DFT results

## Br-covered Ag(100) at a coverage of 18.1 Br atoms/nm², starting from the clean surface, surface area of 1.33 nm² per cell
r2SCAN+rVV10 results
remark: a rebuilt layer, which a real surface needn't reach; this method missed its lab check on level shifts
φ: 6.20 eV
ΔWF vs. unmodified surface: 1.92 eV

## tetragonal CuAl2 (space group I4/mcm), freestanding 0.6-nm-diameter nanowire oriented along the [100] direction, modeled as a periodic Al8Cu4 cell of 12 atoms
PBEsol on rescaled r2SCAN geometries results
remark: this method missed its lab check on elements' work functions; partly reconstructed from the ideal cut
WF: 4.15 eV